{"formula": "Li₂TaNbO₆", "sg": "Amm2, #38", "case": "(001) in-plane biaxial strain of -0.5%", "xc": "HSE06+BSE", "binding energy E_bind of the lowest momentum-direct exciton [eV]": 1.604, "photon energy of the first optically allowed exciton resonance [eV]": 3.808, "refractive index at 589 nm including excitonic effects": 1.955}
{"formula": "Rb₂CaZnF₆", "sg": "Fm3̄m, #225", "case": "constrained to the Rb₂CaCdF₆ lattice", "xc": "HSE06+BSE", "binding energy E_bind of the lowest momentum-direct exciton [eV]": 2.319, "photon energy of the first optically allowed exciton resonance [eV]": 6.654, "refractive index at 589 nm including excitonic effects": 1.528}
{"formula": "PbTaNbO6", "sg": "Cm", "xc": "HSE06+BSE", "binding energy E_bind of the lowest momentum-direct exciton [eV]": 0.561, "photon energy of the first optically allowed exciton resonance [eV]": 3.603, "refractive index at 589 nm including excitonic effects": 2.256}
{"formula": "monochlorogermane (GeH₃Cl)", "sg": "Cmc2₁, #36", "case": "at 4.5 GPa", "xc": "G0W0+BSE", "binding energy E_bind of the lowest momentum-direct exciton [eV]": 0.640, "photon energy of the first optically allowed exciton resonance [eV]": 6.902, "refractive index at 589 nm including excitonic effects": 1.911}
{"formula": "CsHO", "sg": "Cmc2₁, #36", "case": "(001) in-plane biaxial strain of +1.5%", "xc": "G0W0+BSE", "binding energy E_bind of the lowest momentum-direct exciton [eV]": 0.690, "refractive index at 589 nm including excitonic effects": 1.768}
{"formula": "Na₂N₃Br", "sg": "P4/mbm, #127", "xc": "HSE06+BSE", "binding energy E_bind of the lowest momentum-direct exciton [eV]": 1.492, "refractive index at 589 nm including excitonic effects": 1.905}
{"formula": "ScAlN₂", "sg": "P4̄m2, #115", "case": "(110) in-plane biaxial strain of +1%", "xc": "HSE06+BSE", "binding energy E_bind of the lowest momentum-direct exciton [eV]": 0.453, "refractive index at 589 nm including excitonic effects": 2.443}
{"formula": "Mg₃ZnSi₂O₈", "sg": "P3̄m1, #164", "xc": "HSE06+BSE", "binding energy E_bind of the lowest momentum-direct exciton [eV]": 0.805, "refractive index at 589 nm including excitonic effects": 1.712}
{"formula": "CsAgHfF6", "sg": "P312", "xc": "HSE06+BSE", "binding energy E_bind of the lowest momentum-direct exciton [eV]": 3.221}
{"formula": "barium metaniobate (BaNb₂O₆)", "sg": "C2/m, #12", "case": "uniaxial strain ∥ [001]: -1.6%", "xc": "G0W0+BSE", "binding energy E_bind of the lowest momentum-direct exciton [eV]": 0.984, "refractive index at 589 nm including excitonic effects": 2.055}
{"formula": "Ba2V2O7", "sg": "C2/m", "xc": "HSE06+BSE", "binding energy E_bind of the lowest momentum-direct exciton [eV]": 2.316, "photon energy of the first optically allowed exciton resonance [eV]": 3.125, "refractive index at 589 nm including excitonic effects": 1.911}
{"formula": "β-cristobalite SiO2", "sg": "I-42d", "case": "+4.5% shear strain between [110] and [001]", "experiment": "unstrained SiO2 (amorphous, fused silica glass): refractive index 1.458 (at 589 nm); unstrained SiO2 (α-quartz, P3121): exciton binding energy 0.6 eV (single crystal, approximate, absorption edge minus first exciton peak)", "xc": "G0W0+BSE", "binding energy E_bind of the lowest momentum-direct exciton [eV]": 1.374, "refractive index at 589 nm including excitonic effects": 1.502}
{"formula": "hexagonal lanthanum(III) oxide", "sg": "P3̄m1, #164", "case": "(101̄0) in-plane biaxial strain of +1.6%", "experiment": "unstrained La2O3 (P-3m1): refractive index 2", "xc": "HSE06+BSE", "remark": "doubtful", "binding energy E_bind of the lowest momentum-direct exciton [eV]": 0.503, "refractive index at 589 nm including excitonic effects": 2.204}
{"formula": "PbCl2-type barium difluoride", "experiment": "refractive index 1.518 (9-coordinated Ba, at 589 nm, mean over crystal directions if anisotropic)", "xc": "HSE06+BSE", "binding energy E_bind of the lowest momentum-direct exciton [eV]": 1.282, "photon energy of the first optically allowed exciton resonance [eV]": 7.865, "refractive index at 589 nm including excitonic effects": 1.638}
{"formula": "magnesium metaniobate (MgNb₂O₆)", "sg": "C2/m, #12", "case": "constrained to the MgV₂O₆ lattice", "xc": "HSE06+BSE", "binding energy E_bind of the lowest momentum-direct exciton [eV]": 1.725, "photon energy of the first optically allowed exciton resonance [eV]": 4.018, "refractive index at 589 nm including excitonic effects": 2.013}
{"formula": "AlSCl", "sg": "R3m, #160", "xc": "HSE06+BSE", "binding energy E_bind of the lowest momentum-direct exciton [eV]": 0.671, "photon energy of the first optically allowed exciton resonance [eV]": 4.584, "refractive index at 589 nm including excitonic effects": 2.076}